Calculated properties

At the PBEsol ΔSCF on r²SCAN+rVV10 geometries level, a C atom (in C11H24HfN3; bonded to 3 H and N; one of 6 alike) of reacted HfCp(NMe2)3 (turned into C11H24HfN3 (with H from the slab, on O)) on hydroxylated anatase TiO₂(001) at a terminal OH coverage of 4.7 nm⁻² (coverage 0.78 per nm²) (remark: its lab check passed, but had no case like this; the real surface's full reconstruction is left out; other products may be lower) shows a C 1s BE (vs. E_vac of the adsorbate-free surface, one-point calibration to experiment) of 290.57 eV.

According to HSE06 ΔSCF on r²SCAN+rVV10 geometries, a C atom (bonded to O, and to O and Ga of the surface) of intact adsorbed CO on bare amorphous InGaZnO4 (coverage 0.86 per nm²) (remark: its lab check passed, but had no case like this; one small patch, and a learned potential made the glass; a bond of the surface opens) has a C 1s BE (vs. E_vac of the adsorbate-free surface, one-point calibration to experiment) of 293.06 eV.

At the HSE06 ΔSCF on r²SCAN+rVV10 geometries level, a C atom (in a molecule with no bond to the surface; bonded to 3 H and C) of intact adsorbed SiMe3(OEt) on α-cristobalite SiO₂(101) surface with 4.9 single silanol groups per nm² (coverage 0.61 per nm²) (remark: its lab check passed, but had no case like this) shows a C 1s BE (vs. E_vac of the adsorbate-free surface, one-point calibration to experiment) of 290.50 eV.

At the PBEsol ΔSCF on r²SCAN+rVV10 geometries level, a C atom (in C2H6Al; bonded to 3 H and Al, and to W of the surface) of reacted AlMe2Cl (split into C2H6Al (on W) and Cl (on W)) on bare W(110) (coverage 0.88 per nm²) (remark: its lab check passed, but had no case like this; other products may be lower) shows a C 1s binding energy (referenced to the Fermi level, calibrated to one measured line) of 283.50 eV.

At the PBEsol ΔSCF on r²SCAN+rVV10 geometries level, a C atom (in C6H18N3Ti; bonded to 3 H and N; C-N 1.44 Å) of the adsorbed product of the step Ti(NMe2)4 → Ti(NMe2)3* + NMe2* on adsorbate-free Ru(0001) (coverage 0.99 per nm²) (remark: its lab check passed, but had no case like this; the product may have lower forms; the hole is probably overscreened in this small cell) shows a C 1s binding energy (referenced to the Fermi level, calibrated to one measured line) of 285.45 eV.

According to RPBE ΔSCF on r²SCAN+rVV10 geometries, a C atom (bonded to 3 H and C; one of 9 alike) of gaseous tris(tert-butoxo)bismuth (Bi(OtBu)3) (isolated molecule) (remark: its lab check passed, but lacked some of these elements) has a binding energy Eb of the carbon 1s level with respect to the vacuum level on a scale anchored to one measured peak of 289.96 eV and a ΔEB(C 1s) relative to C bound to 4 H in CH₄(g) of -0.88 eV.

According to PBEsol ΔSCF on r²SCAN+rVV10 geometries, a C atom (in C2H6Al; bonded to 3 H and Al; one of 2 alike) of reacted AlMe3 (split into C2H6Al (on F) and CH3 (on Al)) on amorphous Al2O3 with 7.2 F per nm² (coverage 0.90 per nm²) (remark: its lab check passed, but had no case like this; one small patch, and a learned potential made the glass; the surface is metastable, as it has a lower form; other products may be lower) has a C 1s BE (vs. E_vac of the adsorbate-free surface, one-point calibration to experiment) of 289.77 eV.

According to HSE06 ΔSCF on r²SCAN+rVV10 geometries, a C atom (bonded to 3 H and In; one of 2 alike) of gaseous isopropoxodimethylindium (InMe2(OiPr)) (isolated molecule) (remark: its lab check passed, but lacked some of these elements) has a binding energy Eb of the carbon 1s level with respect to the vacuum level on a scale anchored to one measured peak of 289.79 eV and a ΔEB(C 1s) relative to C bound to 4 H in CH₄(g) of -1.05 eV.

At the HSE06 ΔSCF on r²SCAN+rVV10 geometries level, a C atom (bonded to H, C and 2 Co) of gaseous dicobalt hexacarbonyl tert-butylacetylene (CCTBA) (isolated molecule) shows a binding energy Eb of the carbon 1s level with respect to the vacuum level on a scale anchored to one measured peak of 290.11 eV and a ΔEB(C 1s) relative to C bound to 4 H in CH₄(g) of -0.73 eV.

According to HSE06 ΔSCF on r²SCAN+rVV10 geometries, a C atom (in C9H24N3Zr; bonded to 2 H, N and C; one of 3 alike) of the adsorbed product of the step O-H* + Zr(NEtMe)4 → O-Zr(NEtMe)3* + HNEtMe on hydroxylated m-ZrO₂(1̄11) at a bridging OH coverage of 4.5 nm⁻² (coverage 0.75 per nm²) (remark: its lab check passed, but had no case like this; the product may have lower forms) has a C 1s BE (vs. E_vac of the adsorbate-free surface, one-point calibration to experiment) of 290.22 eV.

According to r²SCAN ΔSCF on r²SCAN+rVV10 geometries, a C atom (bonded to H, N and 2 C; one of 2 alike) of intact adsorbed SiH3(NiPr2) on clean MgO(100) (coverage 0.71 per nm²) (remark: its lab check passed, but had no case like this) has a C 1s BE (vs. E_vac of the adsorbate-free surface, one-point calibration to experiment) of 289.81 eV.

According to PBEsol ΔSCF on r²SCAN+rVV10 geometries, a C atom (bonded to 2 H, C and S) of intact adsorbed EtSH on bare β-Si3N4(0001) (coverage 0.67 per nm²) (remark: its lab check passed, but had no case like this; the surface is metastable, as it has a lower form; at best metastable, as a reacted form is lower) has a C 1s BE (vs. E_vac of the adsorbate-free surface, one-point calibration to experiment) of 291.38 eV.

At the r²SCAN ΔSCF on r²SCAN+rVV10 geometries level, a C atom (bonded to 2 H and 2 C; one of 2 alike) of intact adsorbed BuSH on Ir(111), with a quarter layer of O in fcc hollows (2×2) (coverage 0.98 per nm²) (remark: its lab check passed, but had no case like this; the hole is probably overscreened in this small cell) shows a C 1s binding energy (referenced to the Fermi level, calibrated to one measured line) of 284.38 eV.

According to r²SCAN ΔSCF on r²SCAN+rVV10 geometries, a C atom (bonded to 2 H, O and C) of intact adsorbed EtOH on structurally distorted (100)-oriented cubic TaN with a bare surface (coverage 0.65 per nm²) (remark: its lab check passed, but had no case like this; the thin slab distorts; the surface is metastable, as it has a lower form; the slab is probably too thin, so it may be 0.4 eV off; the hole is probably overscreened in this small cell) has a C 1s binding energy (referenced to the Fermi level, calibrated to one measured line) of 287.93 eV.

At the PBEsol ΔSCF on r²SCAN+rVV10 geometries level, a C atom (bonded to 3 H and In; C-In 2.16 Å) of intact adsorbed InMe3 on bare monoclinic HfO2(-111) (coverage 0.76 per nm²) (remark: its lab check passed, but had no case like this) shows a C 1s BE (vs. E_vac of the adsorbate-free surface, one-point calibration to experiment) of 288.70 eV.

At the PBEsol ΔSCF on r²SCAN+rVV10 geometries level, a C atom (bonded to H and 2 O, and to Si of the surface) of intact adsorbed HCOOH on clean Si(100)-p(2×2) surface with asymmetric dimers (coverage 0.85 per nm²) (remark: at best metastable, as a reacted form is lower) shows a C 1s BE (vs. E_vac of the adsorbate-free surface, one-point calibration to experiment) of 291.44 eV.

At the RPBE ΔSCF on r²SCAN+rVV10 geometries level, a C atom (bonded to 2 H and 2 C; C-C 1.53 Å; one of 2 alike) of gaseous cyclohexene (isolated molecule) shows a binding energy Eb of the carbon 1s level with respect to the vacuum level on a scale anchored to one measured peak of 290.39 eV and a ΔEB(C 1s) relative to C bound to 4 H in CH₄(g) of -0.45 eV.

According to r²SCAN ΔSCF on r²SCAN+rVV10 geometries, a C atom (bonded to 3 H and N; one of 4 alike) of intact adsorbed SiMe2(NMe2)2 on bare C54-phase TiSi₂(001) (coverage 0.64 per nm²) (remark: its lab check passed, but had no case like this; the thin slab distorts; the surface is metastable, as it has a lower form) has a C 1s binding energy (referenced to the Fermi level, calibrated to one measured line) of 286.31 eV.

According to RPBE ΔSCF on r²SCAN+rVV10 geometries, a C atom (in CH3; bonded to 3 H, and to 3 Mo of the surface) of reacted HfCp2Me2 (split into C11H13Hf (on O) and CH3 (on Mo)) on Mo(110), with half a layer of O in threefold hollows (2×1) (coverage 0.89 per nm²) (remark: its lab check passed, but had no case like this; other products may be lower) has a C 1s binding energy (referenced to the Fermi level, calibrated to one measured line) of 283.96 eV.

At the r²SCAN ΔSCF on r²SCAN+rVV10 geometries level, a C atom (in C9H24HfN3; bonded to 3 H and N; one of 3 alike) of the adsorbed product of the step O-H* + Hf(NEtMe)4 → O-Hf(NEtMe)3* + HNEtMe on Ge(100)-(2×1) with one OH and one H coadsorbed on each dimer in a non-alternating arrangement along the row (coverage 0.78 per nm²) (remark: its lab check passed, but had no case like this; the product may have lower forms) shows a C 1s BE (vs. E_vac of the adsorbate-free surface, one-point calibration to experiment) of 290.45 eV.

According to r²SCAN ΔSCF on r²SCAN+rVV10 geometries, a C atom (bonded to 2 O, and to Co of the surface) of intact adsorbed CO2 on (111)-oriented CoSi₂ with a bare surface ending in the atomic planes Si, Co, Si (coverage 0.91 per nm²) (remark: its lab check passed, but had no case like this) has a C 1s binding energy (referenced to the Fermi level, calibrated to one measured line) of 286.62 eV.

At the RPBE ΔSCF on r²SCAN+rVV10 geometries level, a C atom (in CH3Si; bonded to 3 H and Si) of reacted SiMeCl3 (split into CH3Si (on Al and Ru) and 3 × Cl (on Al and Ru)) on bare RuAl(110) (coverage 1.00 per nm²) (remark: its lab check passed, but had no case like this; other products may be lower) shows a C 1s binding energy (referenced to the Fermi level, calibrated to one measured line) of 284.34 eV.

At the r²SCAN ΔSCF on r²SCAN+rVV10 geometries level, a C atom (bonded to O and 2 C) of intact adsorbed acetylacetone (enol) on clean TiN(100) (coverage 0.86 per nm²) (remark: its lab check passed, but had no case like this) shows a C 1s binding energy (referenced to the Fermi level, calibrated to one measured line) of 286.04 eV.

According to PBEsol ΔSCF on r²SCAN+rVV10 geometries, a C atom (in C5H9N2, which has no bond to the surface; bonded to H and 2 N) of reacted 1,3-dimethylimidazol-2-ylidene (turned into C5H9N2 (with H from the slab, with no bond to the surface)) on (100)-oriented Si₀.₅Ge₀.₅ in the 2×1 dimer reconstruction with one chemisorbed H at every dimer atom (coverage 0.82 per nm²) (remark: one random arrangement of the alloy; other products may be lower; a charge-transfer final state, so the main line may lie higher) has a C 1s BE (vs. E_vac of the adsorbate-free surface, one-point calibration to experiment) of 291.15 eV.